At the DFT-PBEsol level, Sr$_4$SbAs (space group P4/mmm) shows a C33 of 70.02 GPa, a C44 of 12.04 GPa, a polarization-averaged intraband plasma energy of 2.948 eV, an ω$_p$ (basal plane) of 2.920 eV, a Drude ħω_p (c-axis component) of 3.003 eV and a ρ × λ (directional average) of 28.39 10⁻¹⁶ Ω m².
According to DFT-PBEsol, Sc$_4$SiGeS$_2$ (space group I$\bar{4}$m2) has a C33 of 222.5 GPa, a C44 of 34.60 GPa, a Poisson's ratio from the Hill-averaged bulk and shear moduli of 0.254, a longitudinal wave velocity of the polycrystalline aggregate of 6.560 km/s, a transverse sound velocity v$_t$ of the polycrystalline aggregate of 3.768 km/s and a Debye temperature from elastic wave velocities of 470.9 K.
At the rVV10 level, PbHfS$_3$Te (space group P3m1) shows a C33 of 37.80 GPa, a C44 of 3.01 GPa and a Poisson's ratio from the Hill-averaged bulk and shear moduli of 0.360.
At the DFT-PBEsol level, Ti$_3$ZrB$_2$S$_2$ (space group P3m1) shows a C33 of 322.5 GPa, a C44 of 149.6 GPa, a Poisson's ratio from the Hill-averaged bulk and shear moduli of 0.213, a longitudinal wave velocity of the polycrystalline aggregate of 8.052 km/s, a transverse sound velocity v$_t$ of the polycrystalline aggregate of 4.865 km/s and a Debye temperature from elastic wave velocities of 669.9 K.
According to BEEF-vdW, Al$_2$B$_2$P$_3$As (space group P3m1) has a C33 of 282.9 GPa, a C44 of 45.17 GPa, a Poisson's ratio from the Hill-averaged bulk and shear moduli of 0.238, a calculated Vickers hardness (empirical relation) of 9.261 GPa, a longitudinal wave velocity of the polycrystalline aggregate of 7.677 km/s and a transverse sound velocity v$_t$ of the polycrystalline aggregate of 4.504 km/s.
At the DFT-PBEsol level, PbGaHf$_4$ (space group I422) shows a C33 of 230.8 GPa, a C44 of 81.92 GPa, a Poisson's ratio from the Hill-averaged bulk and shear moduli of 0.264, a longitudinal wave velocity of the polycrystalline aggregate of 4.025 km/s, a transverse sound velocity v$_t$ of the polycrystalline aggregate of 2.279 km/s and a Debye temperature from elastic wave velocities of 274.2 K.
According to DFT-HSE06, VPt3Zn2 (space group P4/mmm) has a C33 of 282.9 GPa, a C44 of 98.52 GPa, a Poisson's ratio from the Hill-averaged bulk and shear moduli of 0.312, a longitudinal wave velocity of the polycrystalline aggregate of 4.676 km/s, a transverse sound velocity v$_t$ of the polycrystalline aggregate of 2.443 km/s and a Debye temperature from elastic wave velocities of 336.5 K.
At the DFT-HSE06 level, Al$_6$N$_2$P$_3$As (space group P3m1) shows a C33 of 226.8 GPa, a C44 of 44.86 GPa, a Poisson's ratio from the Hill-averaged bulk and shear moduli of 0.296, a calculated Vickers hardness (empirical relation) of 7.442 GPa, a longitudinal wave velocity of the polycrystalline aggregate of 7.675 km/s and a transverse sound velocity v$_t$ of the polycrystalline aggregate of 4.133 km/s.
At the DFT-HSE06 level, PdLaGe$_2$Si (space group I4mm) shows a C33 of 152.3 GPa, a C44 of 58.90 GPa, a Poisson's ratio from the Hill-averaged bulk and shear moduli of 0.327, a longitudinal wave velocity of the polycrystalline aggregate of 4.707 km/s, a transverse sound velocity v$_t$ of the polycrystalline aggregate of 2.389 km/s and a Debye temperature from elastic wave velocities of 296.6 K.
At the DFT-HSE06 level, YV2Ge2 (space group I4/mmm) shows a C33 of 274.6 GPa, a C44 of 95.55 GPa and a Poisson's ratio from the Hill-averaged bulk and shear moduli of 0.272.
According to DFT-PBEsol, B3N2P (space group I-4m2) has a C33 of 567.9 GPa, a C44 of 293.6 GPa, a Poisson's ratio from the Hill-averaged bulk and shear moduli of 0.148, a calculated Vickers hardness (empirical relation) of 38.23 GPa, a longitudinal wave velocity of the polycrystalline aggregate of 13.56 km/s and a transverse sound velocity v$_t$ of the polycrystalline aggregate of 8.720 km/s.
At the DFT-PBEsol level, BaPbSe2 (space group P4/mmm) shows a C33 of 113.0 GPa, a C44 of 12.09 GPa, a Poisson's ratio from the Hill-averaged bulk and shear moduli of 0.285, a longitudinal wave velocity of the polycrystalline aggregate of 3.419 km/s, a transverse sound velocity v$_t$ of the polycrystalline aggregate of 1.874 km/s and a Debye temperature from elastic wave velocities of 196.3 K.
At the DFT-PBEsol level, Li$_4$OCl$_2$ (space group I4/mmm) shows a C33 of 76.21 GPa, a C44 of 26.90 GPa, a Poisson's ratio from the Hill-averaged bulk and shear moduli of 0.239, a longitudinal wave velocity of the polycrystalline aggregate of 6.274 km/s, a transverse sound velocity v$_t$ of the polycrystalline aggregate of 3.673 km/s and a Debye temperature from elastic wave velocities of 515.6 K.
At the rVV10 level, InGaSSe2 (space group R3m) shows a C33 of 48.61 GPa, a C44 of 9.15 GPa and a Poisson's ratio from the Hill-averaged bulk and shear moduli of 0.295.
At the DFT-PBEsol level, BaNiBr6 (space group R-3m) shows a C33 of 61.68 GPa, a C44 of 16.31 GPa, a Poisson's ratio from the Hill-averaged bulk and shear moduli of 0.295, a longitudinal wave velocity of the polycrystalline aggregate of 2.789 km/s, a transverse sound velocity v$_t$ of the polycrystalline aggregate of 1.503 km/s and a Debye temperature from elastic wave velocities of 165.6 K.
According to DFT-HSE06, RhSrGe$_3$ (space group I4mm) has a C33 of 154.8 GPa, a C44 of 35.93 GPa, a Poisson's ratio from the Hill-averaged bulk and shear moduli of 0.309, a longitudinal wave velocity of the polycrystalline aggregate of 4.566 km/s, a transverse sound velocity v$_t$ of the polycrystalline aggregate of 2.402 km/s and a Debye temperature from elastic wave velocities of 294.6 K.